Calculated properties

r2SCAN+rVV10 run on Ce8B4C5N3 in Cm, (001) slab finished: surface energy = 1.04 J/m²
DFT (r2SCAN) run on alpha-LiSiON finished: magnetic moment = 0.00 μB per atom
hybrid DFT (HSE06) run on Cd4PCl5 in C2/m finished: computed band gap = 0.89 eV
DFT (r2SCAN) run on Y3CNF2 in P21/m finished: density = 5.33 g/cm³, energy above competing phases = 27 meV/atom, cohesive energy = 6.25 eV/atom